{"formula": "Ta(CH3O)5(a) → Ta(CH3O)4(a) + CH3O(a) at the Al-terminated Al3Ta(110) surface", "xc": "harmonic transition-state theory on RPBE//rev-vdW-DF2", "remark": "no saddle, as the path falls straight to the products", "log₁₀ of the forward rate constant kf (s⁻¹) at 200 °C": 3.3, "log₁₀ of the forward rate constant kf (s⁻¹) at 300 °C": 4.7, "log₁₀ of the forward rate constant kf (s⁻¹) at 400 °C": 5.7, "log10 of the reverse rate constant in s⁻¹ at 300 °C, per site at unit coverages": 4.6, "log10 of the reactive sticking coefficient at 300 °C": -4.3}
{"formula": "the reaction Ru(CH2CHCHCH2)* → Ru(CH2CHCHCH)* + H* on Ru(0001)", "xc": "harmonic transition-state theory on r2SCAN+rVV10//rev-vdW-DF2", "remark": "the same calculation in rev-vdW-DF2 missed its lab check on barriers", "log₁₀ of the forward rate constant kf (s⁻¹) at 200 °C": 10.4, "log₁₀ of the forward rate constant kf (s⁻¹) at 300 °C": 10.8, "log₁₀ of the forward rate constant kf (s⁻¹) at 400 °C": 11.2, "log10 of the reverse rate constant in s⁻¹ at 300 °C, per site at unit coverages": 7.2}
{"formula": "reaction Al(CH3CH(CH2)CH3)(dmap)* → Al(dmap)* + CH3CH(CH2)CH3* on Al-terminated θ-CuAl2(001)", "case": "dmap: 1-dimethylamino-2-propoxide", "xc": "harmonic transition-state theory on optB88-vdW//rev-vdW-DF2", "remark": "the same calculation in rev-vdW-DF2 missed its lab check on barriers", "log₁₀ of the forward rate constant kf (s⁻¹) at 200 °C": 5.2, "log₁₀ of the forward rate constant kf (s⁻¹) at 300 °C": 6.5, "log₁₀ of the forward rate constant kf (s⁻¹) at 400 °C": 7.4, "log10 of the reverse rate constant in s⁻¹ at 300 °C, per site at unit coverages": 9.1}
{"formula": "*AlHI → *AlI + *H on Al3Ti(110) (Al-terminated)", "xc": "harmonic transition-state theory on r2SCAN+rVV10//rev-vdW-DF2", "remark": "the same calculation in rev-vdW-DF2 missed its lab check on barriers", "log₁₀ of the forward rate constant kf (s⁻¹) at 200 °C": 9.3, "log₁₀ of the forward rate constant kf (s⁻¹) at 300 °C": 10.1, "log₁₀ of the forward rate constant kf (s⁻¹) at 400 °C": 10.6, "log10 of the reverse rate constant in s⁻¹ at 300 °C, per site at unit coverages": 10.4}